Calculated properties

binary-encounter-Bethe (BEB) theory on G0W0 levels//ωB97X-D3(BJ) run on gaseous PtOBr, name: bromooxoplatinum (remark: not checked against measurements; a ground state's spin is unsure; spin-contaminated) finished: peak value of the total electron ionisation cross-section Q_ion = 11.4 Å², electron ionization (EI) cross-section peak energy = 76 eV
binary-encounter-Bethe (BEB) theory on G0W0 levels//ωB97X-D3(BJ) run on gaseous Ru(EtCp)Me, name: (ethylcyclopentadienyl)(methyl)ruthenium (remark: not checked against measurements) finished: peak value of the total electron ionisation cross-section Q_ion = 29.6 Å², electron ionization (EI) cross-section peak energy = 70 eV
binary-encounter-Bethe (BEB) theory on G0W0 levels//ωB97X-D3(BJ) run on gaseous OsMe3, name: trimethylosmium (remark: not checked against measurements) finished: peak value of the total electron ionisation cross-section Q_ion = 18.8 Å², electron ionization (EI) cross-section peak energy = 66 eV
binary-encounter-Bethe (BEB) theory on G0W0 levels//ωB97X-D3(BJ) run on gaseous SiH2ClI, name: chloroiodosilane (remark: this method missed its lab check) finished: peak value of the total electron ionisation cross-section Q_ion = 12.7 Å²
binary-encounter-Bethe (BEB) theory on Hartree-Fock orbitals with an ωB97M-V threshold run on gaseous AlCl2(SMe), name: dichloro(methanethiolato)aluminium (remark: this method missed its lab check) finished: peak value of the total electron ionisation cross-section Q_ion = 14.9 Å²
binary-encounter-Bethe (BEB) theory on G0W0 levels//ωB97X-D3(BJ) run on gaseous IrCp(C2Me2), name: (2-butyne)(cyclopentadienyl)iridium (remark: not checked against measurements) finished: peak value of the total electron ionisation cross-section Q_ion = 31.5 Å², electron ionization (EI) cross-section peak energy = 69 eV
binary-encounter-Bethe (BEB) theory on Hartree-Fock orbitals with an ωB97M-V threshold run on gaseous GeH(OH)2, name: hydridodihydroxogermanium (remark: this method missed its lab check) finished: peak value of the total electron ionisation cross-section Q_ion = 6.89 Å²
binary-encounter-Bethe (BEB) theory on Hartree-Fock orbitals with an ωB97M-V threshold run on gaseous MgH(OMe), name: hydrido(methoxo)magnesium (remark: this method missed its lab check) finished: peak value of the total electron ionisation cross-section Q_ion = 8.14 Å²
binary-encounter-Bethe (BEB) theory on G0W0 levels//ωB97X-D3(BJ) run on gaseous norbornadiene, name: bicyclo[2.2.1]hepta-2,5-diene (remark: this method missed its lab check) finished: peak value of the total electron ionisation cross-section Q_ion = 17.5 Å²
binary-encounter-Bethe (BEB) theory on G0W0 levels//ωB97X-D3(BJ) run on gaseous TeO2(OH)2, name: dihydroxodioxotellurium (remark: this method missed its lab check) finished: peak value of the total electron ionisation cross-section Q_ion = 10.6 Å²
binary-encounter-Bethe (BEB) theory on G0W0 levels//ωB97X-D3(BJ) run on gaseous GeFCl, name: chlorofluorogermylene (remark: this method missed its lab check) finished: peak value of the total electron ionisation cross-section Q_ion = 7.68 Å²
binary-encounter-Bethe (BEB) theory on Hartree-Fock orbitals with an ωB97M-V threshold run on gaseous Al(allyl)Me2, name: (allyl)dimethylaluminium (remark: this method missed its lab check) finished: peak value of the total electron ionisation cross-section Q_ion = 16.4 Å²
binary-encounter-Bethe (BEB) theory on G0W0 levels//ωB97X-D3(BJ) run on gaseous SiMeCl2, name: dichloro(methyl)silicon (remark: this method missed its lab check) finished: peak value of the total electron ionisation cross-section Q_ion = 13.2 Å²
binary-encounter-Bethe (BEB) theory on G0W0 levels//ωB97X-D3(BJ) run on gaseous Co(EtCp)F, name: (ethylcyclopentadienyl)fluorocobalt (remark: not checked against measurements) finished: peak value of the total electron ionisation cross-section Q_ion = 21.2 Å², electron ionization (EI) cross-section peak energy = 86 eV
binary-encounter-Bethe (BEB) theory on G0W0 levels//ωB97X-D3(BJ) run on gaseous RhMeCl2, name: dichloro(methyl)rhodium (remark: not checked against measurements; a ground state's spin is unsure) finished: peak value of the total electron ionisation cross-section Q_ion = 15.8 Å², electron ionization (EI) cross-section peak energy = 73 eV
binary-encounter-Bethe (BEB) theory on G0W0 levels//ωB97X-D3(BJ) run on gaseous Zr(OiPr), name: isopropoxozirconium (remark: not checked against measurements) finished: peak value of the total electron ionisation cross-section Q_ion = 17.5 Å², electron ionization (EI) cross-section peak energy = 64 eV
binary-encounter-Bethe (BEB) theory on Hartree-Fock orbitals with an ωB97M-V threshold run on gaseous InCl3(PMe3), name: trichloro(trimethylphosphine)indium (remark: this method missed its lab check) finished: peak value of the total electron ionisation cross-section Q_ion = 24.0 Å²
binary-encounter-Bethe (BEB) theory on Hartree-Fock orbitals with an ωB97M-V threshold run on gaseous ZnBr2, name: zinc dibromide (remark: this method missed its lab check) finished: peak value of the total electron ionisation cross-section Q_ion = 10.5 Å²
binary-encounter-Bethe (BEB) theory on G0W0 levels//ωB97X-D3(BJ) run on gaseous Ni(OMe), name: methoxonickel (remark: not checked against measurements) finished: peak value of the total electron ionisation cross-section Q_ion = 9.70 Å², electron ionization (EI) cross-section peak energy = 95 eV
binary-encounter-Bethe (BEB) theory on G0W0 levels//ωB97X-D3(BJ) run on gaseous TeO2Br, name: bromodioxotellurium (remark: this method missed its lab check) finished: peak value of the total electron ionisation cross-section Q_ion = 11.3 Å²
binary-encounter-Bethe (BEB) theory on G0W0 levels//ωB97X-D3(BJ) run on gaseous NbCl5, name: niobium pentachloride (remark: not checked against measurements) finished: peak value of the total electron ionisation cross-section Q_ion = 21.2 Å², electron ionization (EI) cross-section peak energy = 69 eV
binary-encounter-Bethe (BEB) theory on G0W0 levels//ωB97X-D3(BJ) run on gaseous MoO(OEt), name: ethoxooxomolybdenum (remark: not checked against measurements) finished: peak value of the total electron ionisation cross-section Q_ion = 14.5 Å², electron ionization (EI) cross-section peak energy = 79 eV
binary-encounter-Bethe (BEB) theory on Hartree-Fock orbitals with an ωB97M-V threshold run on gaseous SiF4(NMe3), name: tetrafluoro(trimethylamine)silicon (remark: this method missed its lab check) finished: peak value of the total electron ionisation cross-section Q_ion = 15.0 Å²
binary-encounter-Bethe (BEB) theory on Hartree-Fock orbitals with an ωB97M-V threshold run on gaseous B(NH2)3, name: triaminoborane (remark: this method missed its lab check) finished: peak value of the total electron ionisation cross-section Q_ion = 9.76 Å²